Computed values

HSE06-D3(BJ)//r2SCAN+rVV10 run on fluorinated monoclinic HfO2(-111), with 18.3 F per nm², reaction Hf(tfac)2* + 2 F* → Hf vacancy + HfF2(tfac)2(g) (tfac = trifluoroacetylacetonate) at a top Hf atom (originally bonded to 6 F; already out on the surface, 6.3 Å from its lattice site), in a rebuilt form of the surface, 1.31 nm² cell (remark: not checked against measurements; crowded by its periodic images; the surface has many rebuilt forms, and lower ones may exist; the surface is metastable, as it has a lower form) finished: energy change on desorption of the etch product = 3.67 eV